{"compound": "NbNiRhIr", "space_group": "Pmmm", "system": "193Ir Mössbauer effect", "method": "r²SCAN", "isomer shift at Ir nuclei with respect to a metallic Ir absorber [mm/s]": 1.02}
{"compound": "NbRh2Ir", "space_group": "P4/mmm", "system": "193Ir Mössbauer effect", "method": "r²SCAN", "isomer shift at Ir nuclei with respect to a metallic Ir absorber [mm/s]": 0.99}
{"compound": "ScHfRhIr", "space_group": "F-43m", "system": "193Ir Mössbauer spectrum", "method": "r²SCAN", "isomer shift at Ir nuclei with respect to a metallic Ir absorber [mm/s]": 1.83, "ΔEQ(Ir) [mm/s]": 0.00}
{"compound": "Ca2FeIrO6", "space_group": "C2/m", "system": "193Ir Mössbauer spectrum", "method": "r²SCAN", "isomer shift at Ir nuclei with respect to a metallic Ir absorber [mm/s]": -0.11}
{"compound": "Sr3Ir4Ge4", "space_group": "I-43m", "system": "193Ir Mössbauer effect", "method": "r²SCAN", "isomer shift at Ir nuclei with respect to a metallic Ir absorber [mm/s]": -0.30}
{"compound": "V6Mo5Ir", "space_group": "Immm", "system": "193Ir Mössbauer spectrum", "method": "r²SCAN", "isomer shift at Ir nuclei with respect to a metallic Ir absorber [mm/s]": 1.63}
{"compound": "Sr4Ti3IrO12", "space_group": "P4/m", "system": "193Ir Mössbauer effect", "method": "r²SCAN", "isomer shift at Ir nuclei with respect to a metallic Ir absorber [mm/s]": -0.88}
{"compound": "Fr2AgIrF6", "space_group": "Fm-3m", "system": "193Ir Mössbauer effect", "method": "r²SCAN", "isomer shift at Ir nuclei with respect to a metallic Ir absorber [mm/s]": -3.18, "ΔEQ(Ir) [mm/s]": 0.00}
{"compound": "La2IrPd3Si4", "space_group": "P-4m2", "system": "193Ir Mössbauer spectrum", "method": "r²SCAN", "isomer shift at Ir nuclei with respect to a metallic Ir absorber [mm/s]": 0.23}
{"compound": "CoIrCuSi", "space_group": "F-43m", "system": "193Ir Mössbauer spectrum", "method": "r²SCAN", "isomer shift at Ir nuclei with respect to a metallic Ir absorber [mm/s]": 0.02}
{"compound": "Zr3NiIr2InGa2", "space_group": "Amm2", "system": "193Ir Mössbauer effect", "method": "r²SCAN", "isomer shift at Ir nuclei with respect to a metallic Ir absorber [mm/s]": 1.37}
{"compound": "CaIrIn4", "space_group": "Pmma", "system": "193Ir Mössbauer effect", "method": "r²SCAN", "isomer shift at Ir nuclei with respect to a metallic Ir absorber [mm/s]": -0.41}
{"compound": "SrIrZnGa2", "space_group": "P4/mmm", "system": "193Ir Mössbauer spectrum", "method": "r²SCAN", "isomer shift at Ir nuclei with respect to a metallic Ir absorber [mm/s]": 0.44}
{"compound": "LaIrSb", "space_group": "Pnma", "system": "193Ir Mössbauer effect", "method": "r²SCAN", "isomer shift at Ir nuclei with respect to a metallic Ir absorber [mm/s]": -0.14}
{"compound": "CaZn2IrO6", "space_group": "C2/c", "system": "193Ir Mössbauer effect", "method": "r²SCAN", "isomer shift at Ir nuclei with respect to a metallic Ir absorber [mm/s]": 0.64}
{"compound": "Rb2IrBrCl5", "space_group": "I4mm", "system": "193Ir Mössbauer effect", "method": "r2SCAN+rVV10", "isomer shift at Ir nuclei with respect to a metallic Ir absorber [mm/s]": -1.13}
{"compound": "Ba2Ni2Ir", "space_group": "R-3m", "system": "193Ir Mössbauer effect", "method": "r2SCAN+rVV10", "isomer shift at Ir nuclei with respect to a metallic Ir absorber [mm/s]": 1.47}
{"compound": "Zr8Co2IrCu", "space_group": "C222", "system": "193Ir Mössbauer effect", "method": "r²SCAN", "isomer shift at Ir nuclei with respect to a metallic Ir absorber [mm/s]": 2.78}
{"compound": "ScCoIr2B2", "space_group": "Cmmm", "system": "193Ir Mössbauer spectrum", "method": "r²SCAN", "isomer shift at Ir nuclei with respect to a metallic Ir absorber [mm/s]": 0.21}
{"compound": "MnCoIrSn", "space_group": "F-43m", "system": "193Ir Mössbauer effect", "method": "r²SCAN", "isomer shift at Ir nuclei with respect to a metallic Ir absorber [mm/s]": -0.29, "ΔEQ(Ir) [mm/s]": 0.00}
{"compound": "HfIrPdGa", "space_group": "I-4m2", "system": "193Ir Mössbauer effect", "method": "r²SCAN", "isomer shift at Ir nuclei with respect to a metallic Ir absorber [mm/s]": 0.10}
{"compound": "Rb2KIrF6", "space_group": "C2/m", "system": "193Ir Mössbauer effect", "method": "r²SCAN", "isomer shift at Ir nuclei with respect to a metallic Ir absorber [mm/s]": -3.06}
{"compound": "NiIrSi2", "space_group": "Pmm2", "system": "193Ir Mössbauer effect", "method": "r²SCAN", "isomer shift at Ir nuclei with respect to a metallic Ir absorber [mm/s]": -0.23}
{"compound": "SrNb2Ir2", "space_group": "I4/mmm", "system": "193Ir Mössbauer spectrum", "method": "r²SCAN", "isomer shift at Ir nuclei with respect to a metallic Ir absorber [mm/s]": 2.84}
{"compound": "BaIr2Ga2", "space_group": "Fddd", "system": "193Ir Mössbauer effect", "method": "r²SCAN", "isomer shift at Ir nuclei with respect to a metallic Ir absorber [mm/s]": 0.02}
{"compound": "Mg4IrGe", "space_group": "C2/c", "system": "193Ir Mössbauer effect", "method": "r²SCAN", "isomer shift at Ir nuclei with respect to a metallic Ir absorber [mm/s]": 0.77}
{"compound": "La8CoRhIr2", "space_group": "P2/m", "system": "193Ir Mössbauer effect", "method": "r²SCAN", "isomer shift at Ir nuclei with respect to a metallic Ir absorber [mm/s]": 3.74}
{"compound": "MgIrCuZn", "space_group": "F-43m", "system": "193Ir Mössbauer spectrum", "method": "r²SCAN", "isomer shift at Ir nuclei with respect to a metallic Ir absorber [mm/s]": 0.20, "ΔEQ(Ir) [mm/s]": 0.00}
{"compound": "TlBa3IrO6", "space_group": "R-3c", "system": "193Ir Mössbauer effect", "method": "r²SCAN", "isomer shift at Ir nuclei with respect to a metallic Ir absorber [mm/s]": -1.39}
{"compound": "MgTi2Ir2", "space_group": "P4/mbm", "system": "193Ir Mössbauer spectrum", "method": "r²SCAN", "isomer shift at Ir nuclei with respect to a metallic Ir absorber [mm/s]": 1.68}
{"compound": "Mg11Ir4In9", "space_group": "Cmmm", "system": "193Ir Mössbauer effect", "method": "r²SCAN", "isomer shift at Ir nuclei with respect to a metallic Ir absorber [mm/s]": -0.31}
{"compound": "La3Ir4Sn4", "space_group": "I-43m", "system": "193Ir Mössbauer effect", "method": "r²SCAN", "isomer shift at Ir nuclei with respect to a metallic Ir absorber [mm/s]": -0.60}